First-principles data

- densified SiO$_2$ glass, one CO molecule, at one supercell's bottleneck, ringed by 8 Si and 8 O atoms and centred 1.67 Å from the nearest atom of the empty host, with a closest C–O contact of 2.42 Å: PBE0-D3(BJ) on r²SCAN+rVV10 geometries (remark: not checked against measurements; the glass is a bond-switching model) barrier to permeation (highest point of the easiest path through the glass, relative to the free gas) 1.67 eV, barrier to diffusion (highest point of the easiest path through the glass, relative to the lowest site) 1.84 eV